Computed values

InGaZnO4 (IGZO) (P2/m, No. 10), V(In), cation-ordered model, 6-fold O-coordinated In site, mean neighbour distance 2.19 Å, spin moment 2 μB at charge -1 and 1 μB at charge -2 by HISS (remark: one charge is never the lowest (negative U)) → mass-weighted displacement ΔQ between charge states -1 and -2 3.14 amu^½ Å, max. atomic displacement, -1/-2 0.21 angstrom
polar orthorhombic (Pca21) HfO2 with Y on 6.25% of the cation sites and F on 3.12% of the anion sites, stress-free, one quasi-random Hf30Y2O62F2 cell, single domain, axis 1 the long one and 3 along the polarization as counted from fluorite by DFT-PBEsol (remark: not checked against measurements) → elastic tensor component C11 375 GPa, elastic tensor component C22 386 GPa, elastic tensor component C33 379 GPa, elastic tensor component C23 130 GPa, elastic tensor component C13 115 GPa, elastic tensor component C12 148 GPa
tBuCOOH adsorbed on amorphous SiO2 with 4.1 F per nm², non-dissociative adsorption, θ = 0.69 nm⁻² by r²SCAN+rVV10 (remark: one small patch, and a learned potential made the glass; the surface is metastable, as it has a lower form) → adsorption-induced deformation energy of the surface 0.06 eV, E(adsorbate in adsorbed geometry) − E(relaxed free adsorbate) 0.02 eV, E_int between the deformed adsorbate and surface -0.76 eV, nonlocal dispersion contribution to the adsorption energy -0.41 eV
gas-phase reaction Y(dmap)3 + H2O → Y(OH)(dmap)2 + Hdmap, dmap: 1-dimethylamino-2-propoxo by ωB97M(2)//PBE0-D3(BJ) (remark: not checked against measurements; the saddle lies below the separated products; the reactants first form a complex; the barrier from the reactants' complex may be much higher) → ΔH^‡ at 298 K for one step, referenced to isolated reactants -55.4 kJ/mol